Simulation summary

When a C atom (bonded to 2 H, C and Ga; one of 3 alike) of intact adsorbed GaEt3 on hydroxylated α-Al2O3(0001) slab carrying 15.3 bridging OH groups per square nanometer of surface (coverage 0.73 per nm²) is calculated with r²SCAN ΔSCF on r²SCAN+rVV10 geometries (remark: not checked against measurements), the core-level C 1s binding-energy shift (relative to C bonded to 2 H, C and Ga in gaseous GaEt3) is -1.57 eV, the initial-state part of the C 1s shift (relative to C bonded to 2 H, C and Ga in gaseous GaEt3) is -0.71 eV and the final-state (screening) part of the C 1s shift (relative to C bonded to 2 H, C and Ga in gaseous GaEt3) is -0.86 eV.

We ran r²SCAN ΔSCF on r²SCAN+rVV10 geometries on a C atom (in C2H5; bonded to 2 H and C, and to 3 Mo of the surface) of reacted EtI (split into C2H5 (on Mo) and I (on Mo)) on clean Mo(110) surface (coverage 0.89 per nm²) (remark: not checked against measurements; other products may be lower) and found that its core-level C 1s binding-energy shift (relative to C bonded to 2 H, C and I in gaseous EtI, after adding the adsorbate-free surface's work function) is -2.34 eV, its initial-state part of the C 1s shift (relative to C bonded to 2 H, C and I in gaseous EtI, after adding the adsorbate-free surface's work function) is 0.67 eV and its final-state (screening) part of the C 1s shift (relative to C bonded to 2 H, C and I in gaseous EtI, after adding the adsorbate-free surface's work function) is -3.01 eV.

When a C atom (bonded to 1 H at 1.10 Å and 3 Si at 1.92 to 1.96 Å; bonded to the added H; 3.9 Å into the 4H-SiC from the interface at the Si face (0001) of 4H-SiC) at interstitial H (charge +1; 4.5 Å into the 4H-SiC from the interface at the Si face (0001) of 4H-SiC) in a stack of SiO2/4H-SiC structure (polar faces) after nitridation is calculated with HSE06 ΔSCF (remark: atoms' shifts narrowly missed their lab check; one small model of the interface), the C 1s binding energy shift with respect to the same atom without the defect is 1.78 eV.

When a C atom (in a molecule with no bond to the surface; bonded to 3 H and C; one of 2 alike) of intact adsorbed acetylacetone (enol) on amorphous SiO2 with 4.1 OH groups/nm² (coverage 0.69 per nm²) is calculated with PBEsol ΔSCF on r²SCAN+rVV10 geometries (remark: not checked against measurements; one small patch, and a learned potential made the glass; the surface is metastable, as it has a lower form), the C 1s core-level shift (CLS) referenced to the C atom bonded to 3 H and one C, 1.50 Å from the adjacent heavy atom, in an isolated acetylacetone molecule is -0.32 eV.

We ran PBEsol ΔSCF on r²SCAN+rVV10 geometries on a C atom (in C5HF6O2; bonded to O and 2 C, and to O of the surface) of reacted hexafluoroacetylacetone (enol) (split into C5HF6O2 (on Ga and O) and H (on O)) on bare (010) face of beta-Ga2O3 (coverage 0.73 per nm²) (remark: not checked against measurements; the surface is metastable, as it has a lower form; other products may be lower) and found that its C 1s ΔBE (ref. C in gas-phase hfacH, bonded to O and 2 C, bonds to non-H atoms 1.23, 1.43 and 1.54 Å) is -0.24 eV.

We ran RPBE ΔSCF on r²SCAN+rVV10 geometries on a C atom (bonded to H and 2 C, and to 3 Rh of the surface) of intact adsorbed MgCp2 on clean Rh(111) surface (coverage 1.01 per nm²) (remark: not checked against measurements; partly dissociated, with a bond stretched by over 18%; at best metastable, as a reacted form is lower) and found that its core-level C 1s binding-energy shift (relative to C bonded to H, 2 C and Mg in gaseous MgCp2, after adding the adsorbate-free surface's work function) is -0.45 eV.

We ran PBEsol ΔSCF on r²SCAN+rVV10 geometries on a C atom (bonded to 3 H and C; one of 4 alike) of intact adsorbed Si(OEt)4 on surface-hydroxylated m-HfO2(-111) (2.3 OH_t and 2.3 OH_br per nm²) (coverage 0.76 per nm²) (remark: not checked against measurements) and found that its core-level C 1s binding-energy shift (relative to C bonded to 3 H and C in gaseous Si(OEt)4) is -0.75 eV.

When a C atom (in C5H9N2, which has no bond to the surface; bonded to H and 2 N) of reacted 1,3-dimethylimidazol-2-ylidene (turned into C5H9N2 (with H from the slab, with no bond to the surface)) on (0001) surface of ruthenium with every fcc hollow occupied by one hydrogen atom (coverage 0.99 per nm²) is calculated with PBEsol ΔSCF on r²SCAN+rVV10 geometries (remark: not checked against measurements; other products may be lower; a charge-transfer final state, so the main line may lie higher), the core-level C 1s binding-energy shift (relative to C bonded to 2 N in gaseous IMe, after adding the adsorbate-free surface's work function) is 1.78 eV.

We ran RPBE ΔSCF on r²SCAN+rVV10 geometries on a C atom (in C8H10O2Ru; bonded to 2 H, C and Ru; one of 2 alike) of the adsorbed product of the step Ru(dmbd)(CO)3 → Ru(dmbd)(CO)2* + CO* (dmbd = 2,3-dimethylbutadiene) on clean Al(111) surface (coverage 0.91 per nm²) (remark: not checked against measurements; the product may have lower forms) and found that its core-level C 1s binding-energy shift (relative to C bonded to 2 H, C and Ru in gaseous Ru(dmbd)(CO)3, after adding the adsorbate-free surface's work function) is -1.59 eV.

When a C atom (in CO; bonded to O, and to Ir of the surface; one of 2 alike) of reacted Cr(CO)6 (split into C4CrO4 (on Ir) and 2 × CO (on Ir)) on clean Ir(111) surface (coverage 0.98 per nm²) is calculated with RPBE ΔSCF on r²SCAN+rVV10 geometries (remark: not checked against measurements; other products may be lower), the binding-energy shift ΔEb of the C 1s photoemission peak after adding the work function of the surface without adsorbates, taking C attached to O and Cr in gas-phase Cr(CO)6 as zero is -1.91 eV.

We ran HSE06 ΔSCF on r²SCAN+rVV10 geometries on a C atom (in CH3; bonded to 3 H, and to Ga of the surface) of reacted GaMe3 (split into C2H6Ga (on O) and CH3 (on Ga)) on clean amorphous InGaZnO4 surface (coverage 0.86 per nm²) (remark: not checked against measurements; one small patch, and a learned potential made the glass; other products may be lower) and found that its ΔBE(C 1s) vs. C bonded to 3 H and Ga in GaMe3(g) is -0.49 eV.

When a C atom (in C2H6N; bonded to 3 H and N; one of 4 alike) of reacted Sn(NMe2)4 (split into C4H12Cl2N2Sn (with Cl2 from the slab, with no bond to the surface) and 2 × C2H6N (on Si)) on Si(100)-(2×1) with the dangling bond of every dimer atom saturated by one Cl (coverage 0.85 per nm²) is calculated with HSE06 ΔSCF on r²SCAN+rVV10 geometries (remark: not checked against measurements; other products may be lower), the C 1s core-level shift (CLS) referenced to C with 3 H and one N as bonded neighbors in the isolated Sn(NMe2)4 molecule is -0.64 eV.

We ran PBEsol ΔSCF on r²SCAN+rVV10 geometries on a C atom (bonded to 3 H and C) of intact adsorbed EtCOOH on clean W(110) surface (coverage 0.88 per nm²) (remark: not checked against measurements) and found that its C 1s binding energy plus adsorbate-free surface work function, minus the 1s binding energy of C bonded to 3 H and C in gaseous propionic acid is -1.48 eV.

When a C atom (in C2H5; bonded to 3 H and C) of reacted ZnEt2 (split into C2H5Zn (on N and Si) and C2H5 (on Si)) on bare β-Si3N4(0001) (coverage 0.67 per nm²) is calculated with HSE06 ΔSCF on r²SCAN+rVV10 geometries (remark: not checked against measurements; the surface is metastable, as it has a lower form; other products may be lower), the core-level C 1s binding-energy shift (relative to C bonded to 3 H and C in gaseous ZnEt2) is -0.58 eV.

When a C atom (bonded to O and 2 C) of intact adsorbed acetylacetone (enol) on clean (001) face of TiSi2 in the C54 structure (coverage 0.64 per nm²) is calculated with RPBE ΔSCF on r²SCAN+rVV10 geometries (remark: not checked against measurements; the thin slab distorts; the surface is metastable, as it has a lower form), the core-level C 1s binding-energy shift (relative to C bonded to O and 2 C in gaseous Hacac, 1.25, 1.43 and 1.50 Å from its heavy neighbours, after adding the adsorbate-free surface's work function) is -2.92 eV.

When a C atom (in C2F3O2; bonded to 3 F and C) of reacted CF3COOH (split into C2F3O2 (on Ti) and H (on N)) on pristine TiN(100) (coverage 0.86 per nm²) is calculated with RPBE ΔSCF on r²SCAN+rVV10 geometries (remark: not checked against measurements; other products may be lower; a charge-transfer final state, so the main line may lie higher), the ΔBE(C 1s) vs. C bonded to 3 F and C in CF3COOH(g) after adding Φ of the adsorbate-free surface is -3.90 eV.

We ran HSE06 ΔSCF on r²SCAN+rVV10 geometries on a C atom (in C6H18HfN3; bonded to 3 H and N; one of 6 alike) of the adsorbed product of the step N-H* + Hf(NMe2)4 → N-Hf(NMe2)3* + HNMe2 on (10-10) surface of AlN with one NH2 group bound to each outermost aluminum atom and one hydrogen atom to each outermost nitrogen atom (coverage 1.08 per nm²) (remark: not checked against measurements; the product may have lower forms) and found that its C 1s binding energy shift relative to C bonded to 3 H and one N in gas-phase TDMAH is -1.55 eV.

We ran RPBE ΔSCF on r²SCAN+rVV10 geometries on a C atom (bonded to N and 3 C) of intact adsorbed tBuNH2 on pristine RuAl(110) (coverage 1.00 per nm²) (remark: not checked against measurements; the hole is probably overscreened in this small cell) and found that its core-level C 1s binding-energy shift (relative to C bonded to N and 3 C in gaseous tBuNH2, after adding the adsorbate-free surface's work function) is -0.30 eV.

When a C atom (bonded to 2 H, O and C) of intact adsorbed EtOH on bare MgO(100) (coverage 0.71 per nm²) is calculated with HSE06 ΔSCF on r²SCAN+rVV10 geometries (remark: not checked against measurements), the core-level C 1s binding-energy shift (relative to C bonded to 2 H, O and C in gaseous EtOH) is -0.99 eV.

We ran PBEsol ΔSCF on r²SCAN+rVV10 geometries on a C atom (in C2F3O; bonded to 3 F and C) of reacted CF3COOH (split into OH (on Co and Si) and C2F3O (on Co and Si)) on clean Si-Co-Si trilayer-terminated CoSi2(111) (coverage 0.91 per nm²) (remark: not checked against measurements; other products may be lower) and found that its ΔBE(C 1s) vs. C bonded to 3 F and C in CF3COOH(g) after adding Φ of the adsorbate-free surface is -2.62 eV.

We ran r²SCAN ΔSCF on the Mg_Hf–C_O complex in ZrHfO4 (Pc) (polar orthorhombic phase, Hf and Zr in alternate (001) planes, charge +2, on the O site with 2 Hf at 2.04 to 2.13 Å and 1 Zr at 2.17 Å, atom: C with 2 O at 1.30 to 1.33 Å, 1 Hf at 2.34 Å and 1 Mg at 2.34 Å, part of the defect) (remark: such values missed their lab check) and found that its C 1s core-level binding energy shift relative to substitutional C on the O site in charge state -2 is 8.42 eV, its initial-state C 1s binding-energy shift with respect to the C_O defect with charge -2 is 7.26 eV and its final-state screening term in ΔEB(C 1s) relative to C_O(q = -2) is 1.16 eV.

We ran r²SCAN ΔSCF on r²SCAN+rVV10 geometries on a C atom (in C2H6Ga; bonded to 3 H and Ga; one of 2 alike) of reacted GaMe3 (split into C2H6Ga (on P) and CH3 (on In)) on pristine InP(110) (coverage 0.68 per nm²) (remark: not checked against measurements; other products may be lower) and found that its ΔBE(C 1s) vs. C bonded to 3 H and Ga in GaMe3(g) is -0.71 eV, its initial-state part of the C 1s shift (relative to C bonded to 3 H and Ga in gaseous GaMe3) is 1.14 eV and its final-state (screening) part of the C 1s shift (relative to C bonded to 3 H and Ga in gaseous GaMe3) is -1.85 eV.

We ran r²SCAN ΔSCF on O_i in diamond (C) (charge 0, atom: C with 1 O at 1.27 Å and 3 C at 1.48 to 1.54 Å, 1.3 Å from the defect) (remark: such values missed their lab check) and found that its ΔBE(C 1s) vs. defect-free bulk is 0.71 eV, its initial-state C 1s binding-energy shift with respect to the pristine crystal is 0.47 eV and its ΔEB(C 1s) due to final-state effects (vs. the pristine host) is 0.24 eV.

When a C atom (in CO; bonded to O, and to 3 Cu of the surface) of reacted COS (split into CO (on Cu) and S (on Cu)) on clean Cu(111) surface (coverage 1.14 per nm²) is calculated with PBEsol ΔSCF on r²SCAN+rVV10 geometries (remark: not checked against measurements; other products may be lower), the binding-energy shift ΔEb of the C 1s photoemission peak after adding the work function of the surface without adsorbates, taking C attached to O and S in gas-phase COS as zero is -4.51 eV.